Computed values

According to HSE, ilmenite FeTiO₃ (space group R-3, rhombohedral) has a magnetization M of 0.8 μ_B/atom.